Task: estimate the hybrid DFT (HSE06) result for ZnCd5Be2S4Te4 (Cm).
Answer: calculated band gap 1.52 eV

Task: estimate the HSEsol result for a freestanding sheet of monoclinic HfSnPtSe6 (#8) (layer count 2).
Answer: calculated band gap 1.50 eV